compound & space group & case & theory & remark & result & experiment \\
\hline
hexagonal aluminum phosphide (AlP) & P-6m2, #187 & - & r2SCAN+rVV10 & doubtful: it relaxed to a cell whose proportions differ from the given one's by over 8% & cell volume per atom 22.1 Å3/atom & - \\
monoclinic TaPtTe$_{4}$ & P2/m, #10 & - & rev-vdW-DF2 & - & D(E) averaged from about 0.2 eV below to about 0.2 eV above E$_{F}$ 0.616 states/eV per atom & - \\
2H-zinc sulfide & - & -1.5% equibiaxial strain in (0001) & GW (G0W0@PBE) & - & calculated direct gap E$_{g}$,dir 3.220 eV & unstrained ZnS (2H, P63mc): band gap 3.91 eV (2 K, gap at Gamma) \\
hexagonal Nb$_{6}$AlSiC$_{4}$ & P-6m2, #187 & applied [11-20]–[1-100] shear of +4.5% & PBEsol & - & mean nearest-neighbor separation 2.265 Å; shortest C–neighbor distance in the first coordination shell 2.145 Å; largest C–ligand distance in the first coordination shell 2.243 Å & - \\
orthorhombic NaAs & P2$_{1}$2$_{1}$2$_{1}$, #19 & - & PBEsol & - & lattice constant a 5.912 Å; D$_{calc}$ 3.406 g/cm^3; mean nearest-neighbor separation 2.703 Å; shortest Na–neighbor distance in the first coordination shell 2.927 Å; largest Na–ligand distance in the first coordination shell 3.333 Å & - \\
monoclinic HgBe$_{7}$Te$_{8}$ & Pm, #6 & - & HSE06@PBE & - & calculated direct gap E$_{g}$,dir 2.014 eV & - \\
monoclinic Cs$_{2}$Rb$_{2}$Co$_{2}$O$_{5}$ & C2/c, #15 & - & PBE+U & - & cell volume per atom 21.7 Å3/atom & - \\
monoclinic ordered Hf$_{0.5}$Zr$_{0.5}$O$_{2}$ & Pc, #7 & - & LDA & doubtful: it includes the strain energy of another functional's geometry & ΔE$_{f}$ -3.92 eV atom⁻¹ & - \\